DFT-PBEsol gives a (100)-oriented surface of potassium lithium fluoride (KLi₂F₃) (space group I4/mmm, no. 139) (thickness t = 7.5 Å) a valence band maximum below the vacuum level of 7.13 eV. TASK predicts that a slab cut parallel to the (100) plane of magnesium cadmium zinc oxide (MgCdZn₄O₆) (film thickness ca. 13 Å, Miller indices {001} in the underlying tetragonal lattice, Sn substitution at the outermost Zn positions) has a valence band maximum below the vacuum level of 5.26 eV.